Computed values

defect complex V_O + 2 H near the heterointerface of an amorphous Al2O3 film on amorphous InGa3Zn2O8, 1.1 Å into the amorphous InGa3Zn2O8 from interface 1 by HISS (remark: one site in one model; a lower structure may be missing; the passivant doesn't stay bonded at the defect; includes a wider rearrangement of the stack; not checked against measurements) → energy released on binding 2 free H atoms, for E_F = E_VBM of amorphous InGa3Zn2O8 11.10 eV, total energy gain from adding 2 free H atoms, with the Fermi level in the middle of the gap of amorphous InGa3Zn2O8 7.29 eV
V_O + 2 H near the amorphous SiO2/amorphous InGaZnO4 interface, model 2, 1.7 Å into the amorphous SiO2 from interface 1 by r2SCAN (remark: one site in one model; not checked against measurements) → energy required to remove 2 H as free atoms, with the charge staying at 0 6.47 eV, E_b relative to 2 free H atoms (positive if bound), E_F at the CBM of a-InGaZnO4 6.47 eV
defect complex V_O + 2 H near the heterointerface of an amorphous Al2O3 film on amorphous InGaZnO4, 5.1 Å into the amorphous Al2O3 from interface 2 by HISS (remark: one site in one model; includes a wider rearrangement of the stack; a lower structure may be missing; the passivant doesn't stay bonded at the defect; an unsure charge correction; not checked against measurements) → energy released on binding 2 free H atoms, for E_F = E_VBM of amorphous InGaZnO4 11.63 eV, total energy gain from adding 2 free H atoms, with the Fermi level in the middle of the gap of amorphous InGaZnO4 8.08 eV